Calculated properties

Compound  Space group  Functional  Remark  Energy of formation [eV per atom]
ordered PtPdTe3Se0.5S0.5  #8  rev-vdW-DF2  -  -0.29
ZrVB4  Immm  DFT (LDA)  doubtful: it includes the strain energy of another functional's geometry  -0.83
ordered In0.75Al0.25P0.75Sb0.25  #8  DFT (LDA)  doubtful: it includes the strain energy of another functional's geometry  -0.20
Br3 Cl1 Hg1 K2  #8  DFT (LDA)  doubtful: it relaxed to a cell whose proportions differ from the given one's by over 8%  -1.53
Ag3 Co4 Si4  #217  DFT-r2SCAN  -  0.01
Al4 As7 In3  #160  vdW-DF-C09  doubtful: it includes the strain energy of another functional's geometry  -0.33
AuCoS2  R-3m  DFT-HSE06  -  -0.47
PtSnS  Pca21  DFT-r2SCAN  -  -0.68
BaCuGe  P63/mmc  PET-MAD-S 1.6 (machine-learned potential)  -  -0.43
Zn2CdHg3O6  P1  MACE-MPA-0+D3(BJ) (machine-learned potential)  -  -0.88
Ba1 Cd1 O6 Pt2  #38  DFT-PBEsol  -  -1.12
Al4 In3 P7  #160  DFT-HSE06  -  -0.54